Compound	Space group	Case	Functional	Remark	Result
Si0.5Ge0.5(100), with OH on each dimer's Si and H on its Ge, on alternate sides of the row	-	band of the bend of OH bonded to Si (mixed with the motion of the slab's own bonds; Si-O stretch of OH bonded to Si; 3 modes per cell), slab model with a cell area of 1.2 nm²	GGA-PBEsol	one random arrangement of the alloy	intensity-weighted band centre (harmonic) 858 cm-1
HfO2	Pca21	W on Hf's site, in its lowest form at each charge	DD-r2SCAN	not checked against measurements	ΔV_rel (q = +2, EF = EV) -4.5 Å³; ΔV_rel (q = +2, EF = EC) -0.8 Å³; ∂E^f/∂ε_biax, (001) plane, tensile ε > 0, q = +2, EF = VBM 71 meV/%; strain derivative of the defect formation energy under uniaxial tension along [100], charge state +2, Fermi level at the VBM -36 meV/%
substitutional Cl at the O site in a-InGaZnO with In:Ga:Zn = 2:3:1	-	average over sites, Fermi energy at the conduction band bottom, with respect to ½Cl2 and ½O2	r²SCAN	a learned potential made the glass; not checked against measurements; some of its traps are shallow in r2SCAN, and may ionise in a larger cell	formation energy of the defect in the -1 charge state 3.26 eV
SiHCl3 on clean β-Ga2O3(010)	-	coverage 0.73 per nm², reacted: split into SiHCl2 (on Ga and O) and Cl (on Ga), 1 Si-Cl bond opened	HSE06-D3//r2SCAN+rVV10	not checked against measurements; the surface is metastable, as it has a lower form; other products may be lower	energy of reactive adsorption from the gas phase, negative for exothermic adsorption -3.45 eV
dissociation of CH2OH* into CH2* and OH* on Mo/N-terminated β-Mo2N(001)	-	-	harmonic transition-state theory on RPBE//rev-vdW-DF2	-	log10(k_rev/s⁻¹) at 300 °C, per site at unit coverages -0.3
amorphous phase of In-Ga-Zn-O with 1:1:4 cation stoichiometry	-	O atom (bonded to 2 In, 1 Ga and 1 Zn; 3.07 Å from the defect) at interstitial H (charge -1; as a hydroxyl; nearest metals Ga at 2.5 Å, Zn at 2.7 Å, In at 2.8 Å, Ga at 3.4 Å and Zn at 3.6 Å)	LAK on r2SCAN geometries	such values missed their lab check; a learned potential made the glass; metals trap two of the electrons, and in HSE06 such forms are almost never as stable as charge +1; includes a lasting rearrangement of the glass; the sign means little, as η is near 1	¹⁷O quadrupolar coupling constant C_Q 3.16 MHz
reaction NiCl2(NH3)⁺(g) → NiCl(NH3)⁺(g) + Cl(g)	-	-	ωB97M-V//ωB97X-D3(BJ)	not checked against measurements; a ground state's spin is unsure; spin-contaminated; an electronic state is unsure	reaction energy for dissociation at 0 K 1.23 eV
bare Ru(0001) surface	-	bis(2,4-dimethylpentadienyl)ruthenium adsorbed, 1.01 nm² surface unit cell, gas-phase pressure of 10 Pa	transition-state theory on r2SCAN+rVV10	crowded by its periodic images; the adsorbed molecule has a nearly broken bond	log10 of the equilibrium fractional coverage by the intact molecule at 250 °C, ignoring reactions 0.0
bare W(110) surface	-	MoF6 adsorbed on a full inhibitor layer of 3-hexyne (bound by hexyne → C6H9* + ½ H2; 3.4 per nm²), less one molecule per cell,, 1.48 nm² surface unit cell, gas-phase pressure of 10 Pa	transition-state theory on r2SCAN+rVV10	not checked against measurements; with estimated vibrations	log10 of the equilibrium fractional coverage by the intact molecule at 400 °C, ignoring reactions 0.0
the gas-phase reaction HfCl4 + cyclo[NHSiH2NHSiH2] → Hf(NHSiH2NHSiH2Cl)Cl3	-	second reactant: a molecular model of a silazane ring of two Si; surface modeled: silicon nitride	ωB97X-D3(BJ)	the new group bends back onto the metal, which a surface may not allow	separation in the product of the hafnium and chlorine atoms whose bond was cleaved 5.40 Å; Mayer bond order between the formerly bonded Hf and Cl atoms in the product 0.00; interatomic distance R(Hf-N) of the newly created bond in the product 2.04 Å; Mayer bond index for the Hf-N bond formed in the product 1.05; interatomic distance R(Si-Cl) of the newly created bond in the product 2.06 Å; Mayer bond index for the Si-Cl bond formed in the product 1.15
dissociation of adsorbed CH2N into adsorbed HCN and an adsorbed H atom on Si-terminated PtSi(011) (axes b < a < c)	-	-	harmonic transition-state theory on r2SCAN+rVV10//rev-vdW-DF2	the same calculation in rev-vdW-DF2 missed its lab check on barriers	log10 kf(200 °C) in s⁻¹ 2.6; log10 kf(300 °C) in s⁻¹ 4.4; log10 kf(400 °C) in s⁻¹ 5.7; log10(k_rev/s⁻¹) at 300 °C, per site at unit coverages 4.7
β-Si3N4	-	defect pair of a magnesium-for-silicon substitution and a vacant nitrogen site, charge 0, spin 1/2, on the N site with 3 Si at a mean 1.73 Å, about Cs symmetry, nucleus: Si with 4 N at 1.72 to 1.76 Å, 4.75 Å from the atom with the most spin, mean of 2 alike	PBEsol on HSE06 geometries	this charge is never the stable one; the isotropic part lacks core polarization	²⁹Si Fermi contact term -8.02 MHz; anisotropic part b of the silicon-29 hyperfine interaction (where A∥ = a + 2b) -0.39 MHz
gas-phase reaction MoCl5(OiPr) → MoCl5 + OiPr	-	-	r2SCAN-D4//PBE0-D3(BJ)	not checked against measurements	bond dissociation energy at 298 K (as an enthalpy) 219.2 kJ mol⁻¹
ZnO:Zr (P6_3mc, N_Zr = 5.9×10²⁰ cm⁻³, substitutional on 1.39% of the Zn sublattice)	-	periodic neutral impurities, r2SCAN lattice of the undoped host, spin-orbit coupling neglected	LAK on r2SCAN geometries	not checked against measurements	mean height above the valence-band top of the Zr d level resonant with the conduction band 4.09 eV; lower edge of the Zr d level in the conduction band relative to the VBM 3.96 eV; Zr d-level top in the CB (relative to VBM) 4.17 eV; filling fraction of the Zr d band within the conduction band 0.0 %; degree of localisation on Zr of the Zr d level in the conduction band 62 %
w-AlN:Lu with Lu at 8.33% of cation sites	-	(0001)-oriented film at -1% biaxial strain, single Al44Lu4N48 special quasirandom structure	r2SCAN+rVV10	-	density 4.152 g/cm^3; effective frequency of polar phonons polarized perpendicular to c 666 cm-1; effective frequency of polar phonons polarized along c 597 cm-1
SiO2	P3121	α-quartz structure, in tension along [2-1-13], other stresses relaxed	r²SCAN	the indices depend on the axes' setting, which may be turned 180° about c from the usual one	E_strain at tensile strain ε = 1% 0.4 meV/atom; E_strain at tensile strain ε = 2.5% 2.5 meV/atom; E_strain at tensile strain ε = 5% 9.7 meV/atom; E_strain at tensile strain ε = 6.2% 14.7 meV/atom; E_strain at tensile strain ε = 6.6% 16.1 meV/atom; E_strain at tensile strain ε = 6.9% 17.4 meV/atom
otherwise H-covered Si(110)	-	band of the rock of GeH3 bonded to Si (mixed with the motion of the slab's own bonds; 2 modes per cell) at the reacting site before the step GeH3* → GeH* + H2(g) (at two bonded surface atoms (Si-GeH3 and Si-H)), 1.3 nm² cell	r2SCAN+rVV10	-	intensity-weighted band centre (harmonic) 481 cm-1; harmonic wavenumber with deuterium substituted for hydrogen 396 cm-1
substrate-free Hf0.5Zr0.5O2 film with a thickness of 8 cation layers, cut parallel to the (101) plane of the polar Pca21 crystal	-	polar axis c, Hf and Zr in alternate planes, at -3% biaxial strain, with 1 × (OH⁻ added on the positive face and H⁺ added on the negative face) per 35 Å² cell	r2SCAN+rVV10	not checked against measurements	relative change in interlayer spacing from the bulk value for cation layers 7 and 8 (layer 1 at the positive face of the polarisation) -8.4 %
vapor-phase conversion of HfF4 and Zn(C2H5)2 into Hf(C2H5)F3 and Zn(C2H5)F by exchange of ligands	-	-	collision-limit rate theory on ωB97M-V//ωB97X-D3(BJ)	not checked against measurements; no saddle was found, and the real rate may be far lower	upper-bound log₁₀[k∞(100 °C)/(cm³ molec⁻¹ s⁻¹)] -22.4; upper-bound log₁₀[k∞(200 °C)/(cm³ molec⁻¹ s⁻¹)] -19.5; upper-bound log₁₀[k∞(300 °C)/(cm³ molec⁻¹ s⁻¹)] -17.5; upper-bound log₁₀[k∞(400 °C)/(cm³ molec⁻¹ s⁻¹)] -16.2
dissociative ionization of gas-phase N2H by electron impact to give N2⁺ + H + 2e⁻	-	parent molecule: diazenyl radical	r2SCAN-D4//ωB97X-D3(BJ)	not checked against measurements; the neutral has a lower form	thermodynamic energy threshold E_thr at 0 K 15.52 eV
pristine (100) surface of TiN	-	MoOCl4 adsorbed on a full inhibitor layer of acetic acid (bound by AcOH → C2H3O2* + ½ H2; 5.6 per nm²), less one molecule per cell,, 1.78 nm² periodic slab model	transition-state theory on rev-vdW-DF2//r2SCAN+rVV10	not checked against measurements; with estimated vibrations	Arrhenius parameter Ea of molecular desorption at 400 °C 3.02 eV; 250 °C rate constant for desorption as the intact molecule, as log10(k/s⁻¹) -10.2; 400 °C rate constant for desorption as the intact molecule, as log10(k/s⁻¹) -3.7; 550 °C rate constant for desorption as the intact molecule, as log10(k/s⁻¹) 0.4
free-standing (100) film of 3 cation layers cut from body-centred tetragonal (P42/mnm) GaN	-	pristine surface, indexed using lattice parameters 5.5, 5.5 and 3.2 Å	r2SCAN on r2SCAN+rVV10 geometries	not checked against measurements	specific surface energy (mean of both faces) 1.27 J/m^2; energy above the bulk wurtzite phase (P63mc) 573.9 meV per cation; energy of the crystal that it was cut from relative to the bulk wurtzite (P63mc) phase 112.8 meV per cation; size of the vacuum-level shift from one face to the other 0.00 eV
gas-phase dissociative electron attachment e⁻ + InMe3(thf) → InMe2(thf)⁻ (as loosely held pieces) + CH3	-	thf: tetrahydrofuran	ωB97M-V//ωB97X-D3(BJ)	not checked against measurements	thermodynamic energy threshold E_thr at 0 K 1.85 eV
amorphous phase of In-Ga-Zn-O with 4:1:1 cation stoichiometry	-	Zn atom (bonded to 4 O at 1.97 to 2.05 Å), melt-quench model no. 4, without defects	LAK on r2SCAN geometries	such values missed their lab check; a learned potential made the glass	⁶⁷Zn quadrupolar coupling constant C_Q -15.7 MHz
gas-phase reaction Hf(CH3)2Cp2 + Si(OH)(OSiH3)3 → Hf(CH3)Cp2(OH) + Si(CH3)(OSiH3)3	-	second reactant: a molecular model of a lone silanol; surface modeled: silica	r2SCAN-D4//ωB97X-D3(BJ)	not checked against measurements	enthalpy change of the reaction at 298 K -54.8 kJ mol⁻¹
low-density a-InGaZnO4 (ρ = 4.75 g/cm³)	-	H atom (of a hydroxyl; nearest O at 0.966 and 2.90 Å; its O has In at 2.23 Å (which has 5 O), In at 2.26 Å (5 O), Zn at 2.37 Å (4 O)) at interstitial H (charge +1; as a hydroxyl; nearest metals In at 2.7 Å, In at 2.8 Å, Zn at 2.9 Å, In at 3.2 Å and In at 3.6 Å)	HSE06 on r2SCAN geometries	such values missed their lab check, which had only other elements; a learned potential made the glass; includes a lasting rearrangement of the glass	²H quadrupole coupling C_Q (eQV_zz/h) 0.309 MHz; asymmetry parameter of the nuclear quadrupole interaction 0.02
Al5W	P6322	randomly placed W vacancies, 6.2 per 100 lattice sites, or 38% of the W sites	r2SCAN on PBEsol geometries	-	Fermi-level DOS per atom 0.33 states/(eV atom)
SiH(CH3)3/Ir(111) adsorption system	-	-	rev-vdW-DF2	-	ΔZPVE on adsorption -0.04 eV; total net Bader charge summed over the adsorbate atoms 0.01 e; ΔΦ upon adsorption (1 adsorbate per 1.03 nm²) -0.24 eV; largest harmonic frequency of the adsorbed species 3019 cm-1
amorphous In2O3	-	In atom (with a share of the trapped electrons; neighbours O at 2.08, 2.17, 2.22 and 2.25 Å; nearest metal In at 3.04 Å; 1.56 Å from the defect) at an O vacancy (charge 0; the missing O was bonded to 4 In; nearest metals In at 1.6 Å, In at 1.8 Å, In at 2.4 Å, In at 2.5 Å and In at 3.7 Å)	r²SCAN	a learned potential made the glass	s-electron gain inside the atomic sphere vs. the same atom with no defect 0.09
aqueous-phase ligand substitution step [Ni(C3H4N2)(H2O)5]²⁺ + C3H4N2 ⇄ [Ni(C3H4N2)2(H2O)4]²⁺ + H2O	-	ligand, in any protonation state: imidazole	ωB97M-V/C-PCM//B3LYP-D4 with no outer waters	the same calculation in ωB97M-V/SMD missed its lab check	log K for binding at 25 °C 4.5
two-atom system of uncharged Li and Xe in free space	-	lowest state found, referenced to the free atoms	scalar-relativistic PBE0	not checked against measurements	energy relative to the separated atoms at R = 0.8 Å 97.61 eV; energy relative to the separated atoms at R = 0.9 Å 66.22 eV; energy relative to the separated atoms at R = 1 Å 46.62 eV; energy relative to the separated atoms at R = 1.1 Å 33.57 eV; energy relative to the separated atoms at R = 1.2 Å 24.36 eV; energy relative to the separated atoms at R = 1.3 Å 17.65 eV
dissociation of Ta(NH)Cl4* into TaNCl4* and H* on N-terminated ε-TaN(10-11)	-	-	optB88-vdW//rev-vdW-DF2	the same calculation in rev-vdW-DF2 missed its lab check; a bond is so stretched that an adsorbate may be little more than its pieces; the barrier may be far too high, as the path may not begin at the reactant's lowest pose	reaction barrier measured from the adsorbed reactant 2.02 eV